Calculated properties

At the r²SCAN ΔSCF level, Zr-site La (La$_\text{Zr}$) in zircon-type ZrSiO$_{4}$ (charge -1, atom: Zr with 8 O at 2.12 to 2.39 Å, 3.7 Å from the defect) (remark: such values missed their lab check, which had only other elements) shows an E$_{B}$(Zr 3d) − E$_{B}$(Zr 3d, perfect crystal) of -0.28 eV, a Zr 3d BE shift due to initial-state effects, relative to the perfect lattice of -0.29 eV and a ΔE$_{B}$(Zr 3d) due to final-state effects (vs. the pristine host) of 0.01 eV. At the ωB97M-V//ωB97X-D3(BJ) level, the gas-phase ion-pair formation e⁻ + PMe2(NEtMe) → PMe(NEtMe)⁺ + CH3⁻ + e⁻ (remark: not checked against measurements) shows a 0 K thermochemical limit for the reaction of 8.99 eV. According to TASK, an O vacancy near the interface of amorphous Al2O3 on amorphous SiO2 (2.6 Å into the amorphous Al2O3 from interface 1) (remark: one site in one model; a metastable level in HSE06; includes a wider rearrangement of the stack; the same calculation in HSE06 missed its lab check) has a (-1/-2) charge transition level above the a-Al$_{2}$O$_{3}$ VBM of 4.51 eV. At the r²SCAN+rVV10 level, the band of the Si-O stretch of OH bonded to Si (mixed with the motion of the slab's own bonds; the higher in wavenumber of 2 such; 2 modes per cell) at the reacting site after the step O-H* + HfCl4 → O-HfCl3* + HCl on Q³ α-cristobalite SiO$_{2}$(101) surface (4.9 SiOH nm⁻²) (cell covering 1.6 square nanometres) (remark: such values missed their lab check in r2SCAN+rVV10; the product may have lower forms) shows a position of the band's lowest-lying mode in the harmonic approximation of 967 cm^-1, a ν̃_harm of the band's highest-wavenumber component of 988 cm^-1, a harmonic frequency (E ⊥ surface) of 973 cm^-1 and a harmonic IR band position for light polarized parallel to the surface of 984 cm^-1. At the r2SCAN meta-GGA level, an O atom (neighbours Ga at 1.81 Å (which has 4 O), Ga at 1.88 Å (5 O), In at 2.10 Å (6 O); 3.44 Å from the defect) at an O vacancy (charge 0; the missing O was bonded to 3 In and 1 Ga; nearest metals In at 1.9 Å, In at 2.1 Å, In at 2.4 Å, Ga at 2.4 Å and Ga at 3.7 Å) in amorphous In-Ga-Zn-O (In:Ga:Zn = 3:2:1) (remark: such values missed their lab check; a learned potential made the glass; it may ionize in a larger cell; the sign means little, as η is near 1) shows a C_Q (e²qQ/h) of ¹⁷O of 3.85 MHz and an EFG tensor asymmetry of 0.89. At the r²SCAN+rVV10 on rev-vdW-DF2 geometries level, an ordered monolayer of the phosphonic acid C7H9O3P (R-PO(OH)2 → RPO3H* + ½ H2, R = benzyl) on bare (111)-oriented silver surface (remark: this kind of calculation missed its lab check) shows a most favourable monolayer density in terms of energy per molecule (of 3.47, 3.97 and 4.63) of 3.47 molecules/nm². At the r²SCAN on r²SCAN+rVV10 geometries level, a surface Hf atom (bonded to 5 O and H; 0.9 Å below the adsorbate-free surface's top heavy atom) beside intact adsorbed GeH4 on clean monoclinic HfO$_{2}$(001) slab (at a coverage of 0.95/nm²) (remark: the surface is metastable, as it has a lower form; at best metastable, as a reacted form is lower) shows an initial-state Bader charge of Hf (no core hole) of 2.57 e and a final-state Bader charge of Hf, including the core-hole charge of 2.69 e. According to RPBE//r²SCAN+rVV10, the removal of one surface atom as CI4(g) on 4H-SiC(0001) (top Si atoms each bonded to one H) after replacing 6.1 H/nm² with I (simulation cell with a 0.98 nm² cross-section parallel to the surface) (remark: not checked against measurements; an upper bound; on the hexagonally stacked one of this polytype's two terraces) has a lowest removal energy found among the sites, with any ligands supplied by the surface of 8.99 eV. According to r²SCAN+rVV10, an isolated Mn adatom at the A step of stepped Au(111) (square microfacet) has a minimum Au distance at the step's foot of 2.61 Å, a Bader charge at the step's foot of 0.99 e and a magnitude of the Hirshfeld spin moment at the step's foot of 4.63 μ_B. According to rev-vdW-DF2, N$_{2}$ on the methylcyclopentadienyl-modified Ir(111) slab (initial MeCp surface density 1.9 per nm²) (1.61 nm² of surface per periodic cell) has a shortest interfacial N–Ir bond, adsorbate N to surface Ir of 1.90 Å and an intra-adsorbate N–N bond length of 1.13 Å. At the RPBE level, an ordered alloy with N on 1 of 8 As sites in GaAs (F-43m) (neutral Ga8As7N cell of symmetry F-43m) shows an average lattice constant a (per host unit cell) of 5.663 Å. According to LC-ωPBE-D3(BJ)/SMD//B3LYP-D4, the breaking of the Sc-O bond in a cluster model of Sc$_{2}$O$_{3}$, Sc(OH)$_{2}$(H$_{2}$O)-OSc(OH)$_{2}$(H$_{2}$O), on reaction with HF in the aqueous phase (3 added explicit waters, c(etchant) = 1 mol/L, via initial addition of the new group to the metal) (remark: this method missed its lab check; the change with temperature is unreliable; the metal has fewer neighbors than in many solids, so may react far more easily than its film; the metal may hold too few waters; ωB97M-V's barriers on metals are below measured ones; forms with a further bridge, which can be much lower, were left out) has a decadic logarithm of the Eyring–Polanyi rate per bond in s⁻¹ at 80 °C with etchant at 1 mol dm⁻³ of 6.9. At the harmonic transition-state theory on optB88-vdW//rev-vdW-DF2 level, the reaction Ru(cymene)(chd)* → Ru(cymene)* + chd* on Ru(10-15) precovered with 5.9 CO per nm² (1.69 nm² cell, chd: 1,3-cyclohexadiene, cymene: p-cymene) (remark: the same calculation in rev-vdW-DF2 missed its lab check on clean surfaces' barriers; an adsorbate's ring lies on the surface, and has nearly left its metal; may be too fast, as any rise to the separated fragments isn't counted) shows a log₁₀ of the forward rate constant k$_{f}$ (s⁻¹) at 200 °C of 6.8, a log₁₀ of the forward rate constant k$_{f}$ (s⁻¹) at 300 °C of 8.0 and a log₁₀ of the forward rate constant k$_{f}$ (s⁻¹) at 400 °C of 8.8. At the r2SCAN meta-GGA level, an In atom (with a share of the trapped electrons; neighbours O at 2.03, 2.10 and 2.21 Å; nearest metal In at 2.71 Å; 3.85 Å from the defect) at interstitial H (charge -1; as a hydroxyl; nearest metals Zn at 2.4 Å, Zn at 2.7 Å, In at 2.7 Å, In at 2.9 Å and In at 2.9 Å) in amorphous In-Ga-Zn-O (In:Ga:Zn = 3:1:1) (remark: not checked against measurements; a learned potential made the glass; metals trap two of the electrons, and in HSE06 such forms are almost never as stable as charge +1; includes a lasting rearrangement of the glass; without the cell's charged background, about 0.2 eV higher per unit of positive charge; with the core hole its sign may differ) shows an initial-state chemical shift of the In 1s binding energy from its mean in the defect-free film of 0.31 eV and an initial-state In 1s core-level binding energy shift relative to the same atom in the defect-free structure of 0.45 eV. At the ωB97M-V//ωB97X-D3(BJ) level, the unimolecular dissociation pathway Co(CF$_{3}$)(CO)$_{4}$⁻ → CF$_{3}$⁻ + Co(CO)$_{4}$ in vacuum (remark: not checked against measurements; the double hybrid and the other functionals disagree) shows a dissociation energy D_0 of 1.49 eV. At the LC-ωPBE-D3(BJ)/SMD//B3LYP-D4 with no outer waters and a literature proton hydration energy level, [Ag(C$_{3}$H$_{3}$O$_{4}$)(H$_{2}$O)$_{2}$] = [Ag(C$_{3}$H$_{2}$O$_{4}$)(H$_{2}$O)$_{2}$]⁻ + H⁺ in aqueous solution (ligand, in any protonation state: malonate) (remark: the same calculation in ωB97M-V/SMD missed its lab check; the method's mean absolute error on like measurements is 4.1 log units) shows an ionisation constant pKa at 25 °C of 10.3. According to HSE06 hybrid DFT, antimony atom replacing tungsten in a free-standing 2H-WS$_{2}$ monolayer (remark: the spin is unsure; such sites, shapes and spins missed their lab check) has a M$_{tot}$ (spin only, q = +1) of 2 μ_B. At the HSE06 on r²SCAN geometries level, an O atom (bonded to 2 Ga at 1.80 to 1.81 Å) in amorphous In-Ga-Zn-O (In:Ga:Zn = 2:3:1) (melt-quench model no. 5, without defects) (remark: such values missed their lab check; a learned potential made the glass) shows a C_Q (e²qQ/h) of ¹⁷O of -5.06 MHz. According to LAK on r²SCAN geometries, an O atom (bonded to 3 Ga; 2.58 Å from the defect) at interstitial H (charge -1; as H on metal; nearest metals Ga at 1.5 Å, Ga at 2.5 Å, Ga at 3.0 Å, Ga at 3.1 Å and Ga at 3.3 Å) in a-InGaO (In:Ga = 1:2) (remark: such values missed their lab check; a learned potential made the glass; usually not the lowest form at this charge) has a C_Q (e²qQ/h) of ¹⁷O of 5.47 MHz. According to r²SCAN ΔSCF on r²SCAN+rVV10 geometries, a surface Al atom (bonded to 6 O; 1.7 Å below the adsorbate-free surface's top heavy atom) beside reacted HBr (split into Br (on Al) and H (on O)) on hydroxylated (1$\bar{1}$02)-oriented α-Al$_{2}$O$_{3}$ slab with 4.1 singly coordinated and 4.1 bridging OH groups per nm² (at a coverage of 0.82/nm²) (remark: its lab check passed, but had no case like this; its calibration, in a metal, may not carry over; other products may be lower) has a BE(Al 2p3/2) relative to E$_{vac}$ of the surface prior to adsorption (single-line experimental calibration) of 79.26 eV. According to r2SCAN meta-GGA, an O atom (bonded to 1 In, 1 Ga and 1 Zn; 3.34 Å from the defect) at an O vacancy with one H 2.5 Å away (charge -1; as H on metal; the missing O was bonded to 4 In; the metals nearest to the vacant site are In at 1.9 Å, In at 2.0 Å, In at 2.5 Å, In at 2.7 Å and Ga at 3.6 Å) in amorphous InGaZnO4 of low density (5.53 g/cm³) (remark: such values missed their lab check; a learned potential made the glass; metals trap two of the electrons, and in HSE06 such forms are almost never as stable as charge +1; includes a lasting rearrangement of the glass) has a C_Q (e²qQ/h) of ¹⁷O of 5.52 MHz and an EFG tensor asymmetry of 0.31. According to r2SCAN meta-GGA, the Ti-Si pair (Ti$_\text{Si}$–Si$_\text{N}$) in beta-silicon nitride (minimum-energy configuration at every charge state) (remark: the supercell may bias an open shell's anisotropy; not checked against measurements) has a biaxial strain coefficient of the formation energy, (001) plane, tensile strain positive, charge state q = 0 of -343 meV/%, a dE_f/dε for uniaxial stress ∥ [100] (ε > 0 in tension, q = 0, min. over orientations) of -127 meV/% and a strain derivative of the defect formation energy for uniaxial stress along [100] (tensile strain positive), charge state 0, maximum over defect orientations of -85 meV/%. According to r2SCAN meta-GGA, a Si vacancy with added 2 H near the interface of HfO$_{2}$ on Si(001) (3.1 Å deep in Si, interface 1, top HfO$_{2}$/Si(001) interface) (remark: one site in one model; includes a wider rearrangement of the stack; not checked against measurements) has an E$_{b}$ relative to 2 free H atoms (positive if bound), at fixed charge q = 0 of 6.08 eV and a dissociation energy into 2 free H atoms, Fermi level at the CBM of Si of 6.08 eV. According to optB88-vdW//rev-vdW-DF2, the reaction IrF* → Ir* + F* on Si-terminated IrSi(011) (axes b < a < c) precovered with 5.1 F per nm² (1.57 nm² cell) (remark: the same calculation in rev-vdW-DF2 missed its lab check on clean surfaces' barriers; the surface itself rearranges) has a forward barrier E$_{a}$,fwd, referenced to the adsorbed reactant of 0.47 eV. At the r²SCAN ΔSCF on r²SCAN+rVV10 geometries level, a Cl atom (in ClH2Si; bonded to Si, and to Ti of the surface) of reacted SiH2Cl2 (split into ClH2Si (on O and Ti) and Cl (on Ti)) on pristine anatase TiO$_{2}$(101) (at a coverage of 0.86/nm²) (remark: its lab check passed, but had no case like this; other products may be lower) shows a BE(Cl 2p3/2) relative to E$_{vac}$ of the surface prior to adsorption (single-line experimental calibration) of 205.01 eV. According to ωB97M-V/C-PCM//B3LYP-D4, the aqueous cleavage of the B-O bond of B(OH)2-OSi(OH)3 (a cluster model of borosilicate glass) by acid hydrolysis with H3O⁺ (2 further explicit waters, etchant at 1 mol/L, associative path) (remark: this method missed its lab check; in ωB97M-V/SMD it lies below a neighboring minimum, so is no barrier from that side; a structure keeps a stray imaginary mode; probably too high, as the hydronium must stay beside the bond) has a Gibbs free energy of the second transition state (H transfer) relative to the separated reactants at 25 °C of 63.3 kJ/mol. According to r²SCAN ΔSCF on r²SCAN+rVV10 geometries, a surface O atom (bonded to 2 Zr, and to Ti of the adsorbate; level with the adsorbate-free surface's top heavy atom; one of 2 alike) beside reacted TiI4 (split into I3Ti (on O and Zr) and I (on Zr)) on clean monoclinic ZrO$_{2}$($\bar{1}$11) slab (at a coverage of 0.75/nm²) (remark: its lab check passed, but had no case like this; other products may be lower) has a BE(O 1s) relative to E$_{vac}$ of the surface prior to adsorption (single-line experimental calibration) of 535.45 eV, an O 1s relative binding energy (substrate line set to zero) of 0.30 eV, a ΔBE_initial(O 1s) vs. substrate peak of 0.55 eV and a final-state contribution to the O 1s core-level shift relative to the substrate peak of -0.25 eV. At the RPBE//rev-vdW-DF2 level, dissociation of adsorbed Ni(CH$_{2}$CHCH$_{2}$)$_{2}$ into adsorbed Ni(CH$_{2}$CHCH$_{2}$)(CH$_{2}$CHCH) and adsorbed H on Ni-terminated δ-Ni$_{2}$Si(100), axes ordered b < a < c, at a CH$_{2}$CHCH$_{2}$ precoverage of 2.9 nm⁻² (1.05 nm² of surface per periodic cell) (remark: the layer rearranges into a higher form than its reference, and a lower one may exist; the reactant is unbound in this method, so this means little) shows a forward barrier E$_{a}$,fwd, referenced to the adsorbed reactant of 1.04 eV. According to transition-state theory on RPBE//r²SCAN+rVV10, the etch step (*Si)2(*SiH)Si• + C2F6(g) → (*Si)2(*SiH)SiF + CF3(CF2)(g) (the dangling bond taking F from C2F6) on Si(100)-(2×1), with one H on each dimer atom (1.18 nm² cell) (remark: r2SCAN+rVV10 missed its lab check on barriers; semilocal DFT tends to lower or remove radicals' barriers) has a base-10 logarithm of the reaction rate in s⁻¹ per unoccupied site, starting from the gaseous reactant at 1 Torr and 25 °C of -16.3, a base-10 logarithm of the reaction rate in s⁻¹ per unoccupied site, starting from the gaseous reactant at 1 Torr and 250 °C of -8.3 and a base-10 logarithm of the reaction rate in s⁻¹ per unoccupied site, starting from the gaseous reactant at 1 Torr and 600 °C of -3.7. According to r²SCAN+rVV10, a neutral P atom on As's site in pristine GaAs(110) surface with −3.0% strain applied in the surface plane (cell cross-section 1.27 nm² parallel to the surface) (remark: this method missed its lab check) has an E$_{seg}$(6→surface), negative = favourable of 0.25 eV, a total-energy difference E$_{2nd}$ layer − E$_{6th}$ layer of 0.01 eV, an E$_{seg}$ (layer 6 → layer 3), negative if favorable of 0.04 eV and a segregation energy to the 4th atomic layer from the 6th (negative = energetically favored) of 0.00 eV. According to HSE06 hybrid DFT, amorphous indium gallium oxide (1:5 In:Ga) with one O replaced by N (at an O position whose bonds measured 1.86 and 1.89 Å to Ga and 2.08 Å to In before the defect was introduced) (remark: a learned potential made the glass; not checked against measurements, and a related check on crystals missed; one site in one model; includes a lasting rearrangement of the glass) has a (+/−) transition level above the valence band of 1.63 eV. At the optB88-vdW//rev-vdW-DF2 level, Hf(cyclo[CCHCHCHCH])(NH) adsorbed on Hf/N-terminated HfN(100) (remark: the same calculation in rev-vdW-DF2 missed its lab check) shows a formation energy ΔE$_{f}$ with respect to solid hafnium and gaseous CH$_{4}$, NH$_{3}$ and H$_{2}$ of 3.00 eV.